Calculations on Mg3Hf3Cu3Zn2In (Imm2) with AM05 yield a density of states within about 0.4 eV of the Fermi level of 0.365 states/eV per atom. Calculations on Ta5Pt (C2/m) (+1.5% biaxial strain in the (100) plane) with EAM (force field) yield a volume of 18.0 Å³/atom. Calculations on In2SiO (I-42d) with DFT-HSE06 yield a formation energy of -0.36 eV/atom. With DFT-PBEsol, we obtain for fergusonite lutetium orthoniobate (-1% isotropic strain within the (001) plane) an energy relative to the unstrained cell of 1.720 meV/atom and a mean in-plane stress, positive in tension of -2.412 GPa. With DFT-r2SCAN, we obtain for vanadium(IV) telluride (P-6m2) (+1% isotropic strain within the (0001) plane) a magnetic moment of 0.33 μB/atom. Calculations on Ag4Pt2InAl (P-6m2) with DFT-r2SCAN yield a volume of 18.3 Å³/atom. Calculations on Mg2Pd3Sb (P-3m1) (+1.2% isotropic strain within the (0001) plane) with OFR2 (remark: doubtful) yield an energy relative to the unstrained cell of 2.971 meV/atom. With DFT-HSE06, we obtain for RaAuSF (P4/nmm) a volume of 22.2 Å³/atom.